First-principles data

We ran r²SCAN+D3(BJ) on Zr3S4Te2 in C2/m and found that its mean first-shell distance at the Zr site is 2.645 Å.
When Zr7W6O30 in P3, #143 is calculated with r²SCAN (remark: doubtful: the result may have an error that comes from the set-up or the analysis), the mean first-shell distance at the Zr site is 2.071 Å.
When Zr3Nb2C4 in C2/m, #12 is calculated with r²SCAN, the mean first-shell distance at the Zr site is 2.342 Å.
When Ta2Zr2S6TeSe in Cm, #8 is calculated with r²SCAN, the mean first-shell distance at the Zr site is 2.737 Å.